Within HISS, the hydrogen–oxygen-vacancy complex in the vicinity of the Si(001)–Al2O3 interface (0.2 Å into the amorphous Al2O3 from interface 1, the upper (001) face of Si against Al2O3) (remark: one site in one model; a metastable level in HSE06; its depth differs with its charge; the same calculation in HSE06 missed its lab check) is found to have an E_t − E_v (0/-1), Si of 1.03 eV. Within LDA, monoclinic (P21/c) HfO2 with Zr on 25% of the cation sites, with the dopants filling adjacent cation planes in turn, normal to the polar phase's a axis (stress-free, Hf24Zr8O64 cell) is found to have a direction-averaged clamped-strain static permittivity of 18.0, a minimum principal value of the static relative permittivity tensor at fixed strain of 14.6, an intermediate principal component of the static permittivity tensor (clamped) of 18.6 and a largest principal static dielectric constant at fixed strain of 20.7.